First-principles data

A W atom (in F5W; bonded to 5 F, and to O of the surface) of the adsorbed product of the step WF6 → WF5* + F* on bare wurtzite ZnO(10-10) (coverage 0.75 per nm²) was studied in r2SCAN+rVV10 (remark: the product may have lower forms), where its smallest bond length d(W–F) equals 1.83 Å, its largest bonded W–F distance equals 1.95 Å, its adsorbate–substrate bond distance d(W–O) equals 1.81 Å and its height h above the top non-H atom of the adsorbate-free slab equals 2.0 Å.